Calculated properties

With SevenNet-l3i5 (machine-learned potential), we obtain for monoclinic Pb$_2$Sn$_2$MgSe$_5$ in Cm, No. 8 a V/N of 27.5 Å³/atom.
With LDA, we obtain for Sn3ZnO4 in Pm a formation energy from the elements of -1.48 eV/atom.
Calculations on P$_\text{Si}$ in orthorhombic Ca$_3$SiO in Imma, No. 74 (1 in 8) with r²SCAN (remark: doubtful) yield a substitution energy of -0.93 eV.
With rMS-RPBEl, we obtain for neutral V$_\text{Mg}$ (site 3 of 5) in hexagonal MnMg$_{15}$ in P$\bar{6}$m2, No. 187 (48-atom cell) a density of electronic states g(E) within roughly 0.4 eV on either side of the Fermi level of 0.406 states/eV per atom, a spin polarization near the Fermi level of -16.27 %, a net spin magnetic moment per cell of 12.32 Bohr magnetons and a maximum atom-resolved spin moment of 4.031 Bohr magnetons.
With HISS, we obtain for a (110)-oriented cubic AlRh$_2$Mn surface in Fm$\bar{3}$m, No. 225 (8.4 Å film) a calculated band-gap energy of 0.00 eV.
With PET-OMat-S (machine-learned potential), we obtain for tetragonal Ga$_4$InP$_5$ in I$\bar{4}$m2, No. 119 an elastic constant C$_{44}$ of 55.71 GPa, a polycrystalline Poisson's ratio ν (Hill average) of 0.249, a Vickers hardness predicted by an empirical model of 6.585 GPa, a longitudinal acoustic velocity (polycrystalline average) of 5.600 km/s, a polycrystalline transverse sound velocity of 3.239 km/s and a θ$_D$ from elastic constants of 382.5 K.
With GGA-PBEsol, we obtain for a (100)-oriented tetragonal Pt$_2$La$_2$Ca surface in P4/mbm, No. 127 (11.9 Å film) a surface formation energy of 1.05 J m⁻².
With r²SCAN, we obtain for neutral Lu$_\text{Rh}$ (next to 6 Lu and 3 Sn) in trigonal SnRhLu in P31m, No. 157 (27-atom cell) a density of electronic states g(E) within roughly 0.4 eV on either side of the Fermi level of 0.457 states/eV per atom.
Calculations on Mg5Ni in P4/mmm with EAM (force field) (remark: doubtful: it relaxed to a cell whose proportions differ from the given one's by over 8%) yield a B$_0$ of 46 GPa.
With r²SCAN, we obtain for rhombohedral Al$_3$PdZr$_2$ in R$\bar{3}$m, No. 166 a unit cell dimension a of 5.342 Å and a c-axis lattice parameter of 12.63 Å.
Calculations on S$_\text{Te}$ in cubic beryllium telluride in F$\bar{4}$3m, No. 216 (1 in 27) with GGA-PBEsol yield a substitution energy of -0.93 eV.
With HSE06, we obtain for the (110) surface of AgZn4 in I4/m (13.0 Å film) a calculated band-gap energy of 0.00 eV.
With HSE06, we obtain for a (110)-oriented tetragonal AlPtCoIr surface in P4mm, No. 99 (5.9 Å film) a work function of 4.79 eV.
Calculations on Ir$_\text{Ru}$ in trigonal CuNiRu in P3m1, No. 156 (1 in 9) with optB86b-vdW (remark: doubtful: it includes the strain energy of another functional's geometry) yield a substitution energy of -0.40 eV.
With GGA-PBEsol, we obtain for Ga substituting for In in LaPd9In2 in P4/mmm (1 in 4) a substitution energy of -0.02 eV.
With PET-OMat-S (machine-learned potential), we obtain for Cu$_\text{Si}$ in hexagonal Ga$_3$Ba$_2$Si in P$\bar{6}$m2, No. 187 (1 in 4) a substitution energy of 0.45 eV.